Simulation summary

formula	system	functional	remark	result
NH2/NH-terminated β-Si3N4(10-10) (4.5 NH2 nm⁻², 4.5 NH nm⁻²)	band of the scissor of NH2 bonded to Hf and Si (mixed with the scissor of NH2 bonded to Si; one mode per cell) at the reacting site after the step N-H* + Hf(NMe2)4 → N-Hf(NMe2)3* + HNMe2, cell area 1.3 nm²	PBEsol	not checked against measurements; the product may have lower forms; rough, from few k-points	infrared intensity (per cell, summed over both in-plane directions) 34 km/mol
Q³ α-cristobalite SiO2(101) surface (4.9 SiOH nm⁻²)	band of the C-C stretch of CH bonded to two C and Ru (mixed with the bend of CH bonded to two C and Ru; the higher in wavenumber of 2 such; 2 modes per cell) at the reacting site before the step O-Ru(C5H5)* + H2O + H2O → O-Ru(OH)* + CpH + H2O (earlier: RuCp2 binds at O-H and loses Cp as CpH), cell area 1.6 nm²	PBEsol	not checked against measurements	infrared intensity (per cell, field normal to the surface) 0.4 km/mol